DFT results

Formula; Symmetry; System; Functional; Remark; Result; measured
Mn2Be; I4/mcm; double counting: fixed, bands: pbesol, kelvin: 600; PBEsol+DMFT at 600 K with a fixed double counting, paramagnetic; -; "paramagnetic DMFT band gap 0.0 eV; largest long-lived local moment along one axis in paramagnetic DMFT 2.57 μB; max. local √⟨m_z²⟩ (DMFT) 3.06 μB"; -
Lu4TiN5; No. 87; double counting: following, bands: pbesol, kelvin: 600; PBEsol+DMFT at 600 K, paramagnetic; -; "paramagnetic DMFT band gap 0.0 eV; ratio of the DMFT effective mass to the band mass 1.10; Sommerfeld coefficient γ per formula unit from DMFT 5.2 mJ/(mol K²); largest long-lived local moment along one axis in paramagnetic DMFT 0.13 μB; max. local √⟨m_z²⟩ (DMFT) 1.35 μB"; -
Li15PdTe8; No. 216; u: 2.0, j: 0.7, double counting: fixed, bands: r2scan, kelvin: 600; r²SCAN+DMFT at 600 K with U = 2 eV, J = 0.7 eV and a fixed double counting, paramagnetic; -; "paramagnetic DMFT band gap 0.0 eV; largest long-lived local moment along one axis in paramagnetic DMFT 0.40 μB; max. local √⟨m_z²⟩ (DMFT) 0.78 μB"; -
Cr3Ga; No. 223; double counting: fixed, bands: pbesol, kelvin: 600; PBEsol+DMFT at 600 K with a fixed double counting, paramagnetic; -; "paramagnetic DMFT band gap 0.0 eV; ratio of the DMFT effective mass to the band mass 1.83; Sommerfeld coefficient γ per formula unit from DMFT 15.5 mJ/(mol K²); DMFT local moment m_loc on long timescales 0.72 μB; equal-time local moment from DMFT 2.36 μB"; -
BaPd6TiSe2S6; No. 148; double counting: fixed, bands: pbesol, kelvin: 600; PBEsol+DMFT at 600 K with a fixed double counting, paramagnetic; -; "paramagnetic DMFT band gap 0.0 eV; ratio of the DMFT effective mass to the band mass 1.27; Sommerfeld coefficient γ per formula unit from DMFT 30.6 mJ/(mol K²); largest long-lived local moment along one axis in paramagnetic DMFT 0.54 μB; max. local √⟨m_z²⟩ (DMFT) 1.47 μB"; -
W3Mo4Co; Im-3m; -; PBEsol+DMFT at 600 K with a fixed double counting, paramagnetic; -; "paramagnetic DMFT band gap 0.0 eV; ratio of the DMFT effective mass to the band mass 1.72; Sommerfeld coefficient γ per formula unit from DMFT 37.6 mJ/(mol K²); max. local √⟨m_z²⟩ (DMFT) 1.74 μB; largest long-lived local moment along one axis in paramagnetic DMFT 0.96 μB"; -
Ti3Fe4Ge; P4/mmm; double counting: fixed, bands: r2scan, kelvin: 600; r²SCAN+DMFT at 600 K with a fixed double counting, paramagnetic; -; "paramagnetic DMFT band gap 0.0 eV; largest long-lived local moment along one axis in paramagnetic DMFT 0.06 μB; max. local √⟨m_z²⟩ (DMFT) 1.59 μB"; -
FeNiSi; Pnma; double counting: fixed, bands: r2scan, kelvin: 600; r²SCAN+DMFT at 600 K with a fixed double counting, paramagnetic; -; paramagnetic DMFT band gap 0.0 eV; -
BaVS3; No. 63; j: 1.0, double counting: following, bands: r2scan, kelvin: 600; r²SCAN+DMFT at 600 K with J = 1 eV, paramagnetic; -; "paramagnetic DMFT band gap 0.0 eV; largest long-lived local moment along one axis in paramagnetic DMFT 1.16 μB; max. local √⟨m_z²⟩ (DMFT) 2.02 μB"; -
Na2CoSn5; No. 5; double counting: fixed, bands: pbesol, kelvin: 600; PBEsol+DMFT at 600 K with a fixed double counting, paramagnetic; -; "paramagnetic DMFT band gap 0.0 eV; ratio of the DMFT effective mass to the band mass 1.32; Sommerfeld coefficient γ per formula unit from DMFT 11.7 mJ/(mol K²); largest long-lived local moment along one axis in paramagnetic DMFT 0.42 μB; max. local √⟨m_z²⟩ (DMFT) 1.42 μB"; -
Ti2Ni2In; No. 127; double counting: fixed, bands: r2scan, kelvin: 600; r²SCAN+DMFT at 600 K with a fixed double counting, paramagnetic; -; "paramagnetic DMFT band gap 0.0 eV; ratio of the DMFT effective mass to the band mass 1.18; Sommerfeld coefficient γ per formula unit from DMFT 6.9 mJ/(mol K²); largest long-lived local moment along one axis in paramagnetic DMFT 0.11 μB; max. local √⟨m_z²⟩ (DMFT) 1.59 μB"; -
La2MnCo17Ge4Si4; No. 69; double counting: fixed, bands: pbesol, kelvin: 600; PBEsol+DMFT at 600 K with a fixed double counting, paramagnetic; -; "paramagnetic DMFT band gap 0.0 eV; DMFT local moment m_loc on long timescales 2.13 μB; equal-time local moment from DMFT 2.75 μB"; -
MnTaN; P4/nmm; double counting: following, bands: pbesol, kelvin: 600; PBEsol+DMFT at 600 K, paramagnetic; -; "paramagnetic DMFT band gap 0.0 eV; ratio of the DMFT effective mass to the band mass 3.96; Sommerfeld coefficient γ per formula unit from DMFT 64.4 mJ/(mol K²); DMFT local moment m_loc on long timescales 1.79 μB; equal-time local moment from DMFT 2.57 μB"; -
Pd6BiSe2; No. 107; -; PBEsol+DMFT at 600 K with a fixed double counting, paramagnetic; -; "paramagnetic DMFT band gap 0.0 eV; ratio of the DMFT effective mass to the band mass 1.06; Sommerfeld coefficient γ per formula unit from DMFT 12.6 mJ/(mol K²); max. local √⟨m_z²⟩ (DMFT) 0.76 μB; largest long-lived local moment along one axis in paramagnetic DMFT 0.05 μB"; -
Y2Fe3CoGe4; No. 115; double counting: fixed, bands: r2scan, kelvin: 600; r²SCAN+DMFT at 600 K with a fixed double counting, paramagnetic; -; "paramagnetic DMFT band gap 0.0 eV; largest long-lived local moment along one axis in paramagnetic DMFT 1.49 μB; max. local √⟨m_z²⟩ (DMFT) 2.19 μB"; -
L12 ScRh3; -; -; r²SCAN+DMFT at 600 K with a fixed double counting, paramagnetic; -; "paramagnetic DMFT band gap 0.0 eV; ratio of the DMFT effective mass to the band mass 1.12; Sommerfeld coefficient γ per formula unit from DMFT 7.7 mJ/(mol K²); max. local √⟨m_z²⟩ (DMFT) 1.20 μB; largest long-lived local moment along one axis in paramagnetic DMFT 0.06 μB"; -
NbWMn4; No. 186; double counting: fixed, bands: r2scan, kelvin: 600; r²SCAN+DMFT at 600 K with a fixed double counting, paramagnetic; -; "paramagnetic DMFT band gap 0.0 eV; largest long-lived local moment along one axis in paramagnetic DMFT 0.77 μB; max. local √⟨m_z²⟩ (DMFT) 2.18 μB"; -
Ti4CrGa3; No. 140; double counting: fixed, bands: pbesol, kelvin: 600; PBEsol+DMFT at 600 K with a fixed double counting, paramagnetic; -; "paramagnetic DMFT band gap 0.0 eV; ratio of the DMFT effective mass to the band mass 1.45; Sommerfeld coefficient γ per formula unit from DMFT 35.0 mJ/(mol K²); DMFT local moment m_loc on long timescales 1.01 μB; equal-time local moment from DMFT 2.43 μB"; -
CrTiN; No. 129; double counting: fixed, bands: r2scan, kelvin: 600; r²SCAN+DMFT at 600 K with a fixed double counting, paramagnetic; -; "paramagnetic DMFT band gap 0.0 eV; ratio of the DMFT effective mass to the band mass 1.27; Sommerfeld coefficient γ per formula unit from DMFT 6.8 mJ/(mol K²); largest long-lived local moment along one axis in paramagnetic DMFT 0.26 μB; max. local √⟨m_z²⟩ (DMFT) 1.94 μB"; -
Y2MgCo5Ni4; No. 160; u: 5.9, double counting: fixed, bands: pbesol, kelvin: 600; PBEsol+DMFT at 600 K with U = 5.9 eV and a fixed double counting, paramagnetic; -; "paramagnetic DMFT band gap 0.0 eV; ratio of the DMFT effective mass to the band mass 1.91; Sommerfeld coefficient γ per formula unit from DMFT 96.7 mJ/(mol K²); largest long-lived local moment along one axis in paramagnetic DMFT 0.79 μB; max. local √⟨m_z²⟩ (DMFT) 1.57 μB"; -
Ti2Mo3Mn6In; Immm; double counting: fixed, bands: pbesol, kelvin: 600; PBEsol+DMFT at 600 K with a fixed double counting, paramagnetic; -; "paramagnetic DMFT band gap 0.0 eV; ratio of the DMFT effective mass to the band mass 2.00; Sommerfeld coefficient γ per formula unit from DMFT 57.7 mJ/(mol K²); largest long-lived local moment along one axis in paramagnetic DMFT 1.04 μB; max. local √⟨m_z²⟩ (DMFT) 2.30 μB"; -
Li2CoN; No. 164; double counting: fixed, bands: r2scan, kelvin: 600; r²SCAN+DMFT at 600 K with a fixed double counting, paramagnetic; -; "paramagnetic DMFT band gap 0.0 eV; max. local √⟨m_z²⟩ (DMFT) 1.73 μB"; -
Ba2Fe3IrAs4; No. 129; -; r²SCAN+DMFT at 600 K with a fixed double counting, paramagnetic; -; "paramagnetic DMFT band gap 0.0 eV; max. local √⟨m_z²⟩ (DMFT) 2.23 μB; largest long-lived local moment along one axis in paramagnetic DMFT 1.34 μB"; -
Mo3Mn8In; No. 115; double counting: fixed, bands: pbesol, kelvin: 600; PBEsol+DMFT at 600 K with a fixed double counting, paramagnetic; -; "paramagnetic DMFT band gap 0.0 eV; ratio of the DMFT effective mass to the band mass 3.00; Sommerfeld coefficient γ per formula unit from DMFT 115.1 mJ/(mol K²); largest long-lived local moment along one axis in paramagnetic DMFT 1.66 μB; max. local √⟨m_z²⟩ (DMFT) 2.60 μB"; -
TiMn2; P63/mmc; double counting: fixed, bands: pbesol, kelvin: 600; PBEsol+DMFT at 600 K with a fixed double counting, paramagnetic; -; "paramagnetic DMFT band gap 0.0 eV; ratio of the DMFT effective mass to the band mass 1.94; Sommerfeld coefficient γ per formula unit from DMFT 25.3 mJ/(mol K²); largest long-lived local moment along one axis in paramagnetic DMFT 1.02 μB; max. local √⟨m_z²⟩ (DMFT) 2.34 μB"; -
CrRuSi2; P21; double counting: fixed, bands: pbesol, kelvin: 600; PBEsol+DMFT at 600 K with a fixed double counting, paramagnetic; -; "paramagnetic DMFT band gap 0.0 eV; ratio of the DMFT effective mass to the band mass 2.07; Sommerfeld coefficient γ per formula unit from DMFT 18.2 mJ/(mol K²); largest long-lived local moment along one axis in paramagnetic DMFT 1.09 μB; max. local √⟨m_z²⟩ (DMFT) 2.21 μB"; -
MnNi4Al6; No. 71; double counting: fixed, bands: pbesol, kelvin: 600; PBEsol+DMFT at 600 K with a fixed double counting, paramagnetic; -; "paramagnetic DMFT band gap 0.0 eV; largest long-lived local moment along one axis in paramagnetic DMFT 1.88 μB; max. local √⟨m_z²⟩ (DMFT) 2.50 μB"; -
YMgFeCoGe2; No. 115; double counting: fixed, bands: r2scan, kelvin: 600; r²SCAN+DMFT at 600 K with a fixed double counting, paramagnetic; -; "paramagnetic DMFT band gap 0.0 eV; largest long-lived local moment along one axis in paramagnetic DMFT 1.40 μB; max. local √⟨m_z²⟩ (DMFT) 2.18 μB"; -
AlB2-type CrB2; -; j: 0.53, double counting: fixed, bands: r2scan, kelvin: 600; r²SCAN+DMFT at 600 K with J = 0.53 eV and a fixed double counting, paramagnetic; -; "paramagnetic DMFT band gap 0.0 eV; largest long-lived local moment along one axis in paramagnetic DMFT 0.72 μB; max. local √⟨m_z²⟩ (DMFT) 1.95 μB"; CrB2 (P6/mmm): band gap = 0 eV (a metal, no gap)
E-phase TiNiSi; -; double counting: fixed, bands: r2scan, kelvin: 600; r²SCAN+DMFT at 600 K with a fixed double counting, paramagnetic; -; "paramagnetic DMFT band gap 0.0 eV; largest long-lived local moment along one axis in paramagnetic DMFT 0.08 μB; max. local √⟨m_z²⟩ (DMFT) 1.60 μB"; -
Ca2PdGa7; No. 115; -; r²SCAN+DMFT at 600 K with a fixed double counting, paramagnetic; -; "paramagnetic DMFT band gap 0.0 eV; ratio of the DMFT effective mass to the band mass 1.00; Sommerfeld coefficient γ per formula unit from DMFT 8.4 mJ/(mol K²); max. local √⟨m_z²⟩ (DMFT) 0.70 μB; largest long-lived local moment along one axis in paramagnetic DMFT 0.02 μB"; -
TmFePd6; No. 225; double counting: fixed, bands: pbesol, kelvin: 600; PBEsol+DMFT at 600 K with a fixed double counting, paramagnetic; "4f levels left out; 4f moments left out"; "paramagnetic DMFT band gap 0.0 eV; largest long-lived local moment along one axis in paramagnetic DMFT 3.10 μB; max. local √⟨m_z²⟩ (DMFT) 3.20 μB"; -